We ran r2SCAN+rVV10 on gold-197 Mössbauer spectra of cubic LiAu3ZrTe4 (space group P-43m) and found that its gold quadrupole splitting Δ is -1.01 mm/s, its principal component of the electric field gradient at the gold site is -9.56 ×10²¹ V/m² and its asymmetry parameter of the electric field gradient at Au is 0.00.
We ran r2SCAN with spin–orbit coupling on MgCrV(PO4)2F2 (space group P1) and found that its orbital magnetic moment of chromium with spins along [1 0.14 −0.02] is -0.026 μ_B, its orbital magnetic moment of vanadium with spins along [1 0.14 −0.02] is -0.039 μ_B, its orbital magnetic moment of chromium with spins along [0.18 1 0.35] is -0.026 μ_B and its orbital magnetic moment of vanadium with spins along [0.18 1 0.35] is -0.036 μ_B.
When hole carriers in rhombohedral K4CdBr6 (space group R-3c) is calculated with r2SCAN with spin–orbit coupling (remark: The holes are so heavy that they may hop rather than move in bands, which the calculation assumes), the largest ratio of power factor to scattering time at 300 K is 7.1 ×10¹⁰ W/(m K² s), the largest ratio of power factor to scattering time at 600 K is 8.7 ×10¹⁰ W/(m K² s) and the largest ratio of power factor to scattering time at 900 K is 9.0 ×10¹⁰ W/(m K² s).
We ran r2SCAN with spin–orbit coupling on WMoSe4 (space group P-3m1) (remark: The undoped crystal's own electrons and holes change the coefficient by 10 μV/K or more up to 10¹⁸ per cm³ at 900 K, and the second set's often at heavier doping and lower temperature too. Those values hang on the gap, and on giving electrons and holes the same relaxation time. r2SCAN usually makes a gap too narrow. HSE06 gives these bands a gap of 1.31 eV) and found that its undoped thermopower at 600 K with ∇T along c is -580 μV/K and its undoped thermopower at 900 K with ∇T along c is -208 μV/K.